| crystal | symmetry | case | functional | remark | result |
|---|---|---|---|---|---|
| 3C-SiC | F-43m | Mo incorporated on the C sublattice (MoC) | DD-RSH-CAM | - | zero-phonon transition energy for hole capture by the q = +1 defect 1.33 eV; reorganization energy for hole capture by the q = +1 defect 0.37 eV; mean phonon energy E_ph for capture of a hole by the +1 charge state 65 meV; lower bound on the HR factor for hole capture at charge +1 5.7; classical nonradiative hole-trapping barrier (defect charge +1 before capture) 0.61 eV; luminescence band maximum for radiative capture of a hole by the defect with charge +1 0.96 eV |
| zinc-blende AlAs | - | Si interstitial defect (Si_i) | r2SCAN with HSE06 band edges | a lower state may be missing; a charge may not be stable | zero-phonon transition energy for hole capture by the q = +1 defect 1.25 eV; reorganization energy for hole capture by the q = +1 defect 0.36 eV; mean phonon energy E_ph for capture of a hole by the +1 charge state 29 meV; lower bound on the HR factor for hole capture at charge +1 12.4; classical nonradiative hole-trapping barrier (defect charge +1 before capture) 0.55 eV; free-to-bound emission linewidth at 300 K (hole capture in charge state +1) 0.34 eV |